Calculated properties

According to HSE06 (partly with r2SCAN force constants) + T-matrix and Boltzmann transport, a Fe substitutional on C (Fe_C) in zinc-blende CSi (Q = +2 e, N_unpaired = 2, Fe shifted off the lattice site (quasi-interstitial with adjacent vacancy), free-carrier scattering omitted, N_defect = 1 x 10^20 cm^-3) (remark: the same calculation in r2SCAN missed its lab check on dopants that give free carriers; the defect's scattering is probably a little low; leaves out scattering by the defect's spin or reorientation; may not be converged in the phonon mesh; from a small supercell, whose images affect the defect strongly) has a LTC at 300 K with the defect modelled solely by changes in interatomic force constants of 254 W/m·K.